First-principles data

With WC, we obtain for the (1 1 0) facet of SrLaAuGe [F-43m] (7.9 Å film) (remark: doubtful: it includes the strain energy of another functional's geometry) a surface energy of 0.86 J/m2.
Calculations on the (11-20) facet of Mg4Au3Cu [R-3m] (11.4 Å film) with PBEsol yield a surface energy of 0.99 J/m2.